We ran r2SCAN on Pd3CuZn2 in P4/mmm (remark: metallic, and in good metals electrons carry most of the heat) and found that its K/G is 4.13, its longitudinal elastic wave velocity (v_l) is 4.58 km/s, its transverse speed of sound is 1.96 km/s, its average sound velocity is 2.22 km/s, its Debye temperature is 276 K and its minimum lattice thermal conductivity κ_min is 0.83 W m⁻¹ K⁻¹.
We ran r2SCAN on Mo2RhPt6 in C2/m, No. 12 and found that its interband ε_2 averaged over 800–2500 nm is 71.
When C7H8KNO3 in P2_1/c, No. 14 is calculated with r²SCAN+rVV10, the potassium 3p occupation number per atom is 6.0, the centroid of the occupied K 3p PDOS (E_VBM = 0) is -11.68 eV, the carbon 2p occupation number per atom is 2.7, the centroid of the occupied C 2p PDOS (E_VBM = 0) is -4.92 eV, the oxygen 2p occupation number per atom is 4.9 and the centroid of the occupied O 2p PDOS (E_VBM = 0) is -3.29 eV.
When rock-salt KCl in Fm-3m is calculated with r²SCAN+rVV10 shifted to the HSE06 gap, the photon energy at which the direct absorption coefficient reaches 10 μm⁻¹ is 7.32 eV, the direct contribution to the absorption coefficient at 589 nm is 0.00 per μm and the ideal solar cell efficiency η (thickness L = 0.5 μm, direct absorption) is 0.0 %.
We ran r2SCAN on VRhPt2 in P4/mmm, No. 123 and found that its formation energy per atom is -0.5 eV/atom.
When lead selenohypodiphosphate in P2_1/c, No. 14 is calculated with r²SCAN+rVV10, the density-of-states mass of conduction electrons is 1.0 m_0, the conduction-band effective DOS at 300 K is 2.6e+19 per cm³, the energy separation between the two lowest conduction bands is 0.18 eV, the hole effective mass is 1.6 m_0, the m*_DOS,h is 4.0 m_0 and the 300 K effective density of valence-band states N_V is 2e+20 per cm³.
We ran r2SCAN on MnAu2Sn6 in Immm and found that its shear modulus G is 14.4 GPa, its elastic modulus (E) is 40.4 GPa, its ν is 0.40, its mass density is 8.72 g cm⁻³, its bulk modulus B is 65.4 GPa and its elastic anisotropy (universal index) is 0.57.
We ran r²SCAN+U on Ca2AlTiO5 in Cc, No. 9 and found that its first-neighbor distance r(Al–O) is 1.74 Å, its first-neighbor distance r(Ti–O) is 1.94 Å and its first-neighbor distance r(Ca–O) is 2.30 Å.
When Cs2Mn3Te4 in Ibam, No. 72 is calculated with r²SCAN+rVV10, the unsigned on-site spin magnetic moment (Mn, w/ SOC) is 4.27 μB.
When Y3ScSi2C in Immm, No. 71 is calculated with r2SCAN, the volume-specific absorption cross-section σ_abs/V of a small sphere in H₂O (400–700 nm) is 16 μm²/μm³ and the volume-specific absorption cross-section σ_abs/V of a small sphere in H₂O (700–1350 nm) is 4.6 μm²/μm³.
When La6CoZn2 in P-62m is calculated with r2SCAN, the formation energy per atom is -0.1 eV/atom.
When Sn4Se3S in Pm is calculated with r²SCAN+rVV10, the incompressibility is 31 GPa.